[r²SCAN] HfZrO4 [Pc], Al dopant on a Hf site adjacent to a C dopant on an O site (Al_Hf–C_O), an ordered alloy: lowest energy found relative to the nearest pair (charge -3, 4.09 Å apart) = -0.11 eV, lowest energy found relative to the nearest pair (charge -3, 4.17 Å apart) = 0.07 eV, lowest energy found relative to the nearest pair (charge -3, 4.2 Å apart) = -0.12 eV, lowest energy found relative to the nearest pair (charge -3, 4.24 Å apart) = -0.13 eV, lowest energy found relative to the nearest pair (charge -3, 4.43 Å apart) = -0.06 eV, lowest energy found relative to the nearest pair (charge -3, 4.48 Å apart) = -0.04 eV
[r2SCAN with HSE06 band edges] InSiO3 [P-31m], C dopant on an O site (C_O): zero phonon line (electron capture at charge 0) = 2.26 eV, relaxation energy (electron capture at charge 0) = 0.95 eV, mean phonon energy (electron capture at charge 0) = 70 meV, lower bound on the Huang Rhys factor (electron capture at charge 0) = 13.7, classical barrier to nonradiative capture (electron capture at charge 0) = 0.45 eV, emission peak if radiative (electron capture at charge 0) = 1.31 eV
[HSE] β-Ga2O3 [C2/m], N dopant on an O site adjacent to a Sn dopant on a Ga site (N_O–Sn_Ga): net spin moment (charge +2) = 0 μB, net spin moment (charge +1) = 1 μB, net spin moment (charge 0) = 0 μB
[r2SCAN+rVV10 with HSE06 band edges] CH10AlFN2O6P2 [Cmcm], O vacancy defect (Vac_O), site 16h at 0.08 0.16 0.57 (remark: further charges may be stable): transition level above valence band (+2/+1) = 1.68 eV, transition level below conduction band (+2/+1) = 5.66 eV, transition level above valence band (+1/0) = 2.76 eV, transition level below conduction band (+1/0) = 4.58 eV
[r2SCAN+rVV10] 4Hb-TaS2, (0001) facet, terminated by S over Ta and S: mean surface energy = 0.21 J/m², cleavage energy = 26.8 meV/Å², mean tensile surface stress averaged over directions = 0.0 N/m
[r2SCAN+rVV10 with HSE06 band edges] wurtzite CdSe [P63mc], Se self-interstitial (Se_i): zero phonon line (electron capture at charge +1) = 1.14 eV, relaxation energy (electron capture at charge +1) = 0.32 eV, mean phonon energy (electron capture at charge +1) = 18 meV, lower bound on the Huang Rhys factor (electron capture at charge +1) = 17.5, classical barrier to nonradiative capture (electron capture at charge +1) = 0.52 eV, emission peak if radiative (electron capture at charge +1) = 0.82 eV
[r²SCAN] zinc-blende ZnSe [F-43m], self-trapped hole (remark: no self-trapped carrier was found): trapping energy = 0.00 eV
[r2SCAN+rVV10 with HSE06 band edges] CdInPS [R3m], S vacancy defect (Vac_S), in the growth that favours it most: formation energy with Fermi level in mid gap = 1.41 eV
[r²SCAN] WCoB [Pnma], (100) surface, ending in B over Co: tensile surface stress averaged over directions = 4.2 N/m
[r2SCAN with HSE06 band edges] LuY3O6 [C2], Y vacancy, site 4c at 0.0 0.28 0.25, in the growth that favours it most: formation energy with Fermi level at valence band top (charge +2) = 4.67 eV, formation energy with Fermi level at valence band top (charge +1) = 5.54 eV, formation energy with Fermi level at valence band top (charge 0) = 6.64 eV, formation energy with Fermi level at valence band top (charge -2) = 9.13 eV, formation energy with Fermi level at valence band top (charge -3) = 11.06 eV
[DD-RSH-CAM] Sc2GeTe4 [C2/m], Zr dopant on a Sc site (Zr_Sc): transition level above valence band (+1/0) = 0.76 eV, transition level below conduction band (+1/0) = 0.00 eV
[r²SCAN] CuMg2V2O8 [P21/c], (101) facet, terminated by O (out of CuO2) over MgO, half a layer of O, V, O, CuO (out of CuO2), O, V, MgO and 2 O, from the bulk band edges: electron affinity = 6.43 eV
[r²SCAN] CoSF [P2/m], (001) surface, ending in half a plane of F over half a plane of Co, half a plane of F and S, from the bulk band edges: electron affinity = 5.05 eV
[HSE] TlMnAs3S6 [P31c], (11-20) surface, ending in S over As (out of AsS) and S, from the bulk band edges: electron affinity = 4.22 eV
[r²SCAN] DySe [Fm-3m], (111) facet, terminated by Dy over Se: work function = 3.79 eV
[r2SCAN with HSE06 band edges] La2MoO6 [I41/acd], La self-interstitial (La_i): unpaired electrons (charge +3) = 0.00, unpaired electrons (charge +2) = 1, unpaired electrons (charge +1) = 2
[r²SCAN] GdMn4Al8 [I4/mmm], (101) facet, terminated by half a layer of Al over Al and Mn2Al2: work function = 4.29 eV
[r²SCAN] AgZn2GaS4 [I-42m], (001) facet, terminated by half a layer of Zn over 2 S: tensile surface stress averaged over directions = -0.3 N/m
[r2SCAN with HSE06 band edges] MgCd7O8 [P3m1], O vacancy, site 1b at 1/3 2/3 0.89 (remark: further charges may be stable; Its formation energy is below zero at every Fermi level, so either the crystal takes up this defect in bulk, or a competing phase that would limit it isn't listed): zero phonon line (hole capture at charge 0) = 0.93 eV, relaxation energy (hole capture at charge 0) = 0.37 eV, mean phonon energy (hole capture at charge 0) = 28 meV, lower bound on the Huang Rhys factor (hole capture at charge 0) = 13.5, classical barrier to nonradiative capture (hole capture at charge 0) = 0.21 eV, emission peak if radiative (hole capture at charge 0) = 0.56 eV
[r²SCAN] LaRu2GeP [I4mm], (101) facet, terminated by P over Ru and, on the other side, terminated by Ge over Ru: mean surface energy = 1.76 J/m², mean tensile surface stress averaged over directions = 2.1 N/m
[r²SCAN] Ba2TaN3 [C2/c], (001) facet, terminated by N over Ba: surface energy = 0.75 J/m2
[r²SCAN] fluorite-type HoH2, (110) facet, terminated by half a layer of HoH2 over HoH2: work function = 2.11 eV
[HSE] La15GdO24 [C2], (21-1) facet, terminated by O over 2 O, from the bulk band edges: electron affinity = 0.97 eV
[r2SCAN+rVV10] CaAs [P-62m], neutral Ca vacancy defect (Vac_Ca), site 3f at 0.32 0 0, Ca-rich: unrelaxed formation energy = 4.41 eV, change of net moment = 0.0 μB
[r2SCAN with HSE06 band edges] Y(CN2)F [P21/m], S dopant on a F site (S_F): emission width at 300 K (electron capture at charge 0) = 0.74 eV
[HSE] La2Zr2O7 [C2/m], Cl dopant on an O site (Cl_O), site 2c at 0 0 0.5: transition level above valence band (+1/0) = 5.00 eV, transition level below conduction band (+1/0) = 0.64 eV, transition level above valence band (0/-1) = 5.18 eV, transition level below conduction band (0/-1) = 0.46 eV
[r²SCAN] La2Pd3AuSn2 [P3m1], (10-10) surface, ending in half a plane of Sn over LaPdAu: work function = 4.13 eV
[r²SCAN] argyrodite-type Ag7TaS6 [Pc], small hole polaron (remark: no self-trapped carrier was found): trapping energy = 0.00 eV
[HSE06 on a learned potential's paths] Cu3N [Pm-3m], Cu migration by the interstitial mechanism, charge: 1, path: the easiest: migration barrier = 1.24 eV
[r2SCAN+rVV10] InGeS3 [P-31m], (2-1-15) facet, terminated by 0.5 S (out of InGeS3) over Ge0.5S1.5 (out of InGeS3), InGe0.5S1.5 (out of InGeS3), InGeS2.5 (out of InGeS3) and InGeS3, from the bulk band edges: electron affinity = 5.46 eV
[HSE] Sr2ZnMoO6 [I4/m], Tb on Sr's site (remark: further charges may be stable; 4f levels left out): transition level above valence band (+1/0) = 3.06 eV, transition level below conduction band (+1/0) = 0.58 eV
[r2SCAN with HSE06 band edges] bromellite (BeO), Be self-interstitial (Be_i) (remark: further charges may be stable): unpaired electrons (charge +2) = 0.00, unpaired electrons (charge +1) = 1, unpaired electrons (charge 0) = 0.00